compound & space group & functional & remark & result \\
\hline
stibnite diantimony trisulfide & Pnma & r2SCAN with spin–orbit coupling & - & intrinsic thermopower at 600 K with a scattering rate proportional to the density of states -742 μV/K \\
Ba2SnSe2S2 & P21/m & r2SCAN with spin–orbit coupling & - & intrinsic thermopower at 900 K with a scattering rate proportional to the density of states -479 μV/K \\
PdPb2Br6 & P21/c & r2SCAN with spin–orbit coupling & The undoped crystal's own electrons and holes change the coefficient by 10 μV/K or more up to 10¹⁸ per cm³ at 900 K, and the second set's often at heavier doping and lower temperature too. Those values hang on the gap, and on giving electrons and holes the same relaxation time. r2SCAN usually makes a gap too narrow. HSE06 gives these bands a gap of 2.34 eV & intrinsic thermopower at 600 K with a scattering rate proportional to the density of states -105 μV/K; intrinsic thermopower at 900 K with a scattering rate proportional to the density of states 57 μV/K \\
Ta2SnSrO7 & I-4m2 & HSE06 with spin–orbit coupling & - & intrinsic thermopower at 600 K with a scattering rate proportional to the density of states -791 μV/K \\
2-MnP4 & P-1 & HSE06 with spin–orbit coupling & - & intrinsic thermopower at 900 K with a scattering rate proportional to the density of states -629 μV/K \\
CuY3SiS7 & P63 & r2SCAN with spin–orbit coupling & - & intrinsic thermopower at 900 K with a scattering rate proportional to the density of states -1053 μV/K \\
GaGeSe & R-3m & r2SCAN with spin–orbit coupling & The undoped crystal's own electrons and holes change the coefficient by 10 μV/K or more up to 10¹⁸ per cm³ at 900 K, and the second set's often at heavier doping and lower temperature too. Those values hang on the gap, and on giving electrons and holes the same relaxation time. r2SCAN usually makes a gap too narrow. HSE06 gives these bands a gap of 0.98 eV & intrinsic thermopower at 300 K with a scattering rate proportional to the density of states -1025 μV/K \\
RuSbAs & Pmn21 & HSE06 with spin–orbit coupling & - & intrinsic thermopower at 300 K with a scattering rate proportional to the density of states 147 μV/K; intrinsic thermopower at 600 K with a scattering rate proportional to the density of states -113 μV/K; intrinsic thermopower at 900 K with a scattering rate proportional to the density of states -167 μV/K \\
SnAg2BaTeS3 & P1 & HSE06 with spin–orbit coupling & - & intrinsic thermopower at 600 K with a scattering rate proportional to the density of states -427 μV/K \\
W2Ca3N6 & I4/mmm & HSE06 with spin–orbit coupling & - & intrinsic thermopower at 300 K with a scattering rate proportional to the density of states -6 μV/K \\
ScBiSe3 & R3m & r2SCAN with spin–orbit coupling & The undoped crystal's own electrons and holes change the coefficient by 10 μV/K or more up to 10¹⁸ per cm³ at 600 K and up to 10¹⁹ at 900 K, and the second set's often at heavier doping and lower temperature too. Those values hang on the gap, and on giving electrons and holes the same relaxation time. r2SCAN usually makes a gap too narrow. HSE06 gives these bands a gap of 0.65 eV & intrinsic thermopower at 900 K with a scattering rate proportional to the density of states 21 μV/K \\
CuAgLa2O2S2 & P-4m2 & r2SCAN with spin–orbit coupling & - & intrinsic thermopower at 900 K with a scattering rate proportional to the density of states -1006 μV/K \\
TiSe3 & P21/m & HSE06 with spin–orbit coupling & - & intrinsic thermopower at 300 K with a scattering rate proportional to the density of states 203 μV/K; intrinsic thermopower at 900 K with a scattering rate proportional to the density of states 12 μV/K \\
ZnCu2Sr2O2Se2 & I4/mmm & HSE06 with spin–orbit coupling & - & intrinsic thermopower at 900 K with a scattering rate proportional to the density of states -1038 μV/K \\
Sn3SrTe4 & P4/mmm & HSE06 with spin–orbit coupling & - & intrinsic thermopower at 900 K with a scattering rate proportional to the density of states 26 μV/K \\
Mg2Ba3Sb4 & C2/m & HSE06 with spin–orbit coupling & - & intrinsic thermopower at 300 K with a scattering rate proportional to the density of states -1 μV/K \\
perovskite barium zirconium trisulfide & - & r2SCAN with spin–orbit coupling & The undoped crystal's own electrons and holes change the coefficient by 10 μV/K or more up to 10¹⁸ per cm³ at 900 K, and the second set's often at heavier doping and lower temperature too. Those values hang on the gap, and on giving electrons and holes the same relaxation time. r2SCAN usually makes a gap too narrow. HSE06 gives these bands a gap of 1.75 eV & intrinsic thermopower at 600 K with a scattering rate proportional to the density of states -1038 μV/K \\
In2BaAs2 & P2/m & HSE06 with spin–orbit coupling & - & intrinsic thermopower at 300 K with a scattering rate proportional to the density of states -1052 μV/K \\
silver orthovanadate (Ag3VO4) & C2/c & HSE06 with spin–orbit coupling & - & intrinsic thermopower at 900 K with a scattering rate proportional to the density of states -570 μV/K \\